Simulation summary

formula  case  theory  remark  Mo 3d5/2 BE (vs. EF, one-point calibration to experiment) [eV]  binding energy offset of the molybdenum 3d5/2 photoemission peak from the substrate's own peak [eV]
clean Mo(110)  surface Mo atom (bonded to 10 Mo, and to C of the adsorbate; level with the adsorbate-free surface's top heavy atom; one of 5 alike) beside reacted GaMe3 (split into CH3Ga (on Mo) and 2 × CH3 (on Mo)), adsorbate coverage of 0.89 per nm²  RPBE ΔSCF on r²SCAN+rVV10 geometries  its lab check passed, but had no case like this; other products may be lower  227.73  -0.17